When V_Sr× in SrMg₈Zn₄ [No. 139] (52-atom simulation cell, with respect to the elemental phases) is calculated with DFT (r2SCAN), the formation energy is 2.13 eV. We ran DFT (LDA) on Alᵢ× in HfRh₂Al₅ [No. 139] (40-atom supercell) and found that its density of states within about 0.4 eV of the Fermi level is 0.333 states/eV per atom.